Compound  Symmetry  System  Functional  Work function [eV]
LaCo₄B₄ (lanthanum cobalt boride)  P4₂/n  (001)-oriented surface, 5.6 Å thin film  HISS  3.84
Ru2Ni3Cu2  R3m  (11-20) surface, 3.9 Å film  PBEsol  4.49